Computed values

Co (Fm-3m), (001) surface, 14.0 Å film; GGA-PBEsol; surface formation energy: 2.92 J m-2 [expt.: Co (Fm-3m): mean surface energy 1.95 J/m² (solid at melting point)]
rutile vanadium dioxide, (100) surface plane, 6.9 Å thick film; r²SCAN (remark: doubtful: it includes the strain energy of another functional's geometry); surface formation energy: 0.78 J m-2
niobium(V) oxide (Pmmn), (010) surface plane, 19.5 Å thick film; GGA-PBE; surface formation energy: 0.58 J m-2
rhombohedral bismuth (R-3m), (0001) surface plane, 3.9 Å thick film; PET-OMat-S (machine-learned potential); surface formation energy: 0.17 J m-2 [expt.: Bi (phase not stated): mean surface energy 0.55 J/m² (523 K)]
ZnCdTe2 (P3m1), (11-20) surface plane, 6.6 Å thick film; PBE+D4 (remark: doubtful: it includes the strain energy of another functional's geometry); surface formation energy: 0.36 J m-2
IrPtSi2 (P21/m), (010) surface, 5.3 Å film; GGA-PBEsol; surface formation energy: 2.12 J m-2
4H-silver, (0001) surface plane, 11.8 Å thick film; LDA (VWN) (remark: doubtful: it includes the strain energy of another functional's geometry); surface formation energy: 1.14 J m-2 [expt.: Ag (Fm-3m): mean surface energy 1.14 J/m² (crystal-vapour)]
alpha-TeO2 (P41212), (001) surface, 5.6 Å film; PET-OMat-S (machine-learned potential); surface formation energy: 0.78 J m-2